C15 TmPt2 | DFT-r2SCAN | reflectance (450 nm) 67 % | reflectance (550 nm) 61 % | reflectance (633 nm) 47 % | reflectance (650 nm) 46 %
monoclinic NiIrTe4 (space group No. 10) | r2SCAN+rVV10 | reflectance (450 nm) 49 % | reflectance (550 nm) 55 % | reflectance (633 nm) 59 % | reflectance (650 nm) 59 %
tetragonal Eu2Sc2Ge2O (space group No. 139) | DFT-r2SCAN | reflectance (450 nm) 39 % | reflectance (550 nm) 38 % | reflectance (633 nm) 44 % | reflectance (650 nm) 44 %
orthorhombic Y3Ni4Ga4 (space group No. 71) | DFT-r2SCAN | reflectance (450 nm) 50 % | reflectance (550 nm) 58 % | reflectance (633 nm) 63 % | reflectance (650 nm) 63 %